Simulation summary

compound; space group; system; method; result
Cs2MoOF5; #107; -; HSE; "lattice parameter a 6.574 Å; lattice constant c 9.217 Å; density 3.942 g/cm3; mean NN distance 2.183 Å; Cs–neighbour distance averaged over the 12 closest atoms 3.303 Å"
PtNiCu2; #139; V_Cu (q = 0) center, 32-atom cell, chemical potentials of the pure elements; GGA-PBEsol; energy of formation 1.6 eV
ZrPtPd2; #63; -; GGA-PBEsol; E_f -0.9 eV/atom
Sc4As3S; #65; -; r²SCAN; mean atomic volume 20 Å^3/atom